Computed values

At the r²SCAN+U+rVV10 level, Rb3Cu2VCl9 [P-3m1] shows a n(Rb 4p) per atom summed over filled states of 6.0, a centre of gravity of the occupied Rb 4p states with respect to the Fermi energy of -10.15 eV, a n(Cu 3d) per atom summed over filled states of 9.6, a centre of gravity of the occupied Cu 3d states with respect to the Fermi energy of -1.94 eV, a n(V 3d) per atom summed over filled states of 3.4 and a centre of gravity of the occupied V 3d states with respect to the Fermi energy of -2.86 eV.
At the r2SCAN level, Hf2InN [R-3m] shows a n(N 2p) per atom summed over filled states of 4.0 and a centre of gravity of the occupied N 2p states with respect to the Fermi energy of -6.02 eV.
At the r²SCAN+U+rVV10 level, monoclinic Ca1 I12 Mn5 [C2/m, monoclinic] shows a net magnetization of 0.28 μ_B/atom.
At the r²SCAN+rVV10 shifted to the HSE06 gap level, rhombohedral Cl6 Hg1 Np1 Tl2 [R3, rhombohedral] shows an ordinary refractive index at 589 nm of 1.93 and a refractive index along the c axis at 589 nm of 2.01.